{"compound": "GaLaPd2", "space_group": "Pnma", "system": "(001) surface plane", "method": "r2SCAN", "surface energy [J/m²]": 1.15}
{"compound": "P2Pt3", "space_group": "Ibam", "system": "(011) surface plane", "method": "r2SCAN", "remark": "perhaps lowered by a distortion", "surface energy [J/m²]": 1.16}
{"compound": "YAl", "space_group": "Pm-3m", "system": "(100) surface", "method": "r²SCAN+rVV10", "surface energy [J/m²]": 1.59}
{"compound": "BaMgHg2S4", "space_group": "I222", "system": "(010) surface", "method": "r²SCAN+rVV10", "surface energy [J/m²]": 0.39}
{"compound": "CdI2-type GeI2", "space_group": "P-3m1", "system": "(01-12) surface plane", "method": "optB86b-vdW", "surface energy [J/m²]": 0.24}
{"compound": "AlBe2CsS4", "space_group": "Ima2", "system": "(100) surface plane", "method": "r²SCAN+rVV10", "surface energy [J/m²]": 0.33}
{"compound": "BaPt3", "space_group": "R-3m", "system": "(10-14) surface plane", "method": "r2SCAN", "surface energy [J/m²]": 1.13}
{"compound": "NTi2Zn", "space_group": "P6_3/mmc", "system": "(0001) surface plane", "method": "r2SCAN", "surface energy [J/m²]": 1.97}
{"compound": "Ba3Mo4P6Rh2", "space_group": "I4/mmm", "system": "(001) surface plane", "method": "PBE", "surface energy [J/m²]": 0.60}
{"compound": "CaLu3O2N2", "space_group": "R-3m", "system": "(01-18) surface", "method": "PBE", "surface energy [J/m²]": 1.01}
{"compound": "3R-AgCoO2", "system": "(01-12) surface plane, no spin", "method": "r²SCAN+rVV10", "surface energy [J/m²]": 1.50}
{"compound": "AsPdRh", "space_group": "Pnma", "system": "(100) surface plane", "method": "r²SCAN+rVV10", "surface energy [J/m²]": 1.72}
{"compound": "B2Rh3Tl", "space_group": "R-3m", "system": "(0001) surface plane", "method": "r²SCAN+rVV10", "surface energy [J/m²]": 0.80}
{"compound": "Na2ThP2", "space_group": "P-3m1", "system": "(0001) surface", "method": "r²SCAN+rVV10", "surface energy [J/m²]": 0.32}
{"compound": "Li3YSb2", "space_group": "P-3m1", "system": "(01-11) surface", "method": "r²SCAN+rVV10", "surface energy [J/m²]": 0.76}
{"compound": "KN3", "space_group": "R-3m", "system": "(01-12) surface plane", "method": "r²SCAN+rVV10", "surface energy [J/m²]": 0.17}
{"compound": "O3Rb2Sn2", "space_group": "R-3m", "system": "(0001) surface plane, another cut", "method": "vdW-DF-cx", "remark": "may be polar", "surface energy [J/m²]": 0.52}
{"compound": "gamma-TiCu", "space_group": "P4/nmm", "system": "(001) surface", "method": "PBE", "surface energy [J/m²]": 1.71}
{"compound": "Hf10N12Sc", "space_group": "P-31m", "system": "(11-21) surface plane", "method": "r2SCAN", "surface energy [J/m²]": 2.27}
{"compound": "MoPa2", "space_group": "I4/mcm", "system": "(110) surface plane", "method": "r²SCAN+rVV10", "surface energy [J/m²]": 1.93}
{"compound": "CeOs3", "space_group": "Pm-3m", "system": "(210) surface plane, another cut", "method": "PBE", "surface energy [J/m²]": 1.06}
{"compound": "AuBa2Ir", "space_group": "Fm-3m", "system": "(111) surface plane", "method": "PBE", "surface energy [J/m²]": 0.48}
{"compound": "AsCeRh", "space_group": "Pnma", "system": "(111) surface plane", "method": "r²SCAN+rVV10", "surface energy [J/m²]": 1.49}
{"compound": "BaLiPtSr", "space_group": "F-43m", "system": "(100) surface plane, another cut", "method": "r2SCAN", "surface energy [J/m²]": 0.55}
{"compound": "Al6As8BeZn", "space_group": "F-43m", "system": "(210) surface plane", "method": "r2SCAN", "surface energy [J/m²]": 0.80}
{"compound": "HPbSc3", "space_group": "Pm-3m", "system": "(111) surface plane", "method": "r²SCAN+rVV10", "surface energy [J/m²]": 1.12}
{"compound": "AlBeIr2", "space_group": "Fm-3m", "system": "(331) surface plane", "method": "r2SCAN", "surface energy [J/m²]": 2.93}
{"compound": "NaTl3OBr2", "space_group": "Imm2", "system": "(011) surface", "method": "rev-vdW-DF2", "remark": "perhaps lowered by a distortion", "surface energy [J/m²]": 0.11}
{"compound": "Y2Tc", "space_group": "I4/mcm", "system": "(100) surface", "method": "PBE", "surface energy [J/m²]": 1.01}
{"compound": "CoSi3Th", "space_group": "I4mm", "system": "(110) surface plane, no spin", "method": "r²SCAN+rVV10", "surface energy [J/m²]": 1.79}
{"compound": "Hg2OTi2", "space_group": "P-3m1", "system": "(0001) surface plane", "method": "r2SCAN", "surface energy [J/m²]": 0.87}
{"compound": "Ca2Ge4LaMg4", "space_group": "Immm", "system": "(001) surface plane", "method": "r2SCAN", "surface energy [J/m²]": 0.80}